DFT results

| Formula | Symmetry | Functional | Theoretical bandgap [eV] |
|---|---|---|---|
| aluminum vanadate (AlVO4) | P63mc | optB88-vdW | 3.30 |